Computed values

r²SCAN run on ordered CdTe0.75S0.25 [P-43m, no. 215] finished: average volume per atom = 33 Å³ per atom